{"compound": "Nb3N5(0 0 1) slab", "space_group": "Cmcm, #63", "system": "10.3 Å thin film", "method": "PBE", "ionization potential (IP) [eV]": 4.77}
{"compound": "InGa2N3", "space_group": "Cmc21, #36", "method": "PBEsol", "D_calc [g/cm3]": 6.516, "average nearest-neighbor distance [Å]": 1.982, "unit-cell parameter a [Å]": 9.906, "lattice parameter b [Å]": 5.714, "c [Å]": 5.336, "mean nearest-neighbour (NN) distance of gallium for a coordination number of 4 [Å]": 1.951}
{"compound": "Al2CS", "space_group": "Cm", "system": "neutral Al vacancy (4-fold site), under -1.6% of biaxial strain in the (11-20) plane (on the ordered crystal's own axes), 32-atom cell, from the pure elements", "method": "PBE+D3(BJ)", "remark": "doubtful: it includes the strain energy of another functional's geometry", "formation enthalpy [eV]": 3.77}
{"compound": "GeSi5N8", "space_group": "Pm", "system": "S substituting for N (site 1 of 8), 1 in 24", "method": "SevenNet-0+D3(BJ) (machine-learned potential)", "energy of substitution [eV]": 2.96}
{"compound": "cesium hafnium chloride (Cs2HfCl6)", "space_group": "Fm-3m, #225", "system": "neutral vacancy on the Hf sublattice, 36-atom simulation cell", "method": "PBEsol", "total spin magnetic moment of the cell [Bohr magnetons]": 4}
{"compound": "HfTi4N5", "space_group": "C2/m", "system": "neutral Ti vacancy (site 1 of 2), 30-atom cell, from the pure elements", "method": "PBE", "formation enthalpy [eV]": 2.62}
{"compound": "nickel diarsenide (NiAs2)", "space_group": "Fm-3m, #225", "system": "(1 1 0)-oriented surface, 8.3 Å thin film", "method": "LDA", "work function [eV]": 4.91}
{"compound": "RuCoSi4(1 1 0) slab", "space_group": "C2/m, #12", "system": "3.6 Å thin film", "method": "PBEsol", "average nearest-neighbor distance [Å]": 2.302, "vertical distance between the film's topmost and bottommost nuclei [Å]": 2.641, "min. internuclear distance [Å]": 2.269}
{"compound": "WMoN2", "space_group": "Pmm2", "system": "(110) surface, 5.0 Å film", "method": "LDA", "remark": "doubtful: it includes the strain energy of another functional's geometry", "surface energy per unit area [J/m2]": 2.49}
{"compound": "SnGeSiN4(0 1 0) slab", "space_group": "P21/m, #11", "system": "6.2 Å thin film", "method": "LDA", "electron affinity χ [eV]": 5.47}
{"compound": "Cd2PI(11-20) slab", "space_group": "P3m1, #156", "system": "10.9 Å thin film", "method": "PBEsol", "surface energy per unit area [J/m2]": 0.26}
{"compound": "HfTaSe4", "space_group": "P2/m, #10", "system": "ultrathin sheet, number of layers: 3", "method": "vdW-DF-cx", "D(E) averaged from about 0.2 eV below to about 0.2 eV above E_F [states/eV per atom]": 0.385}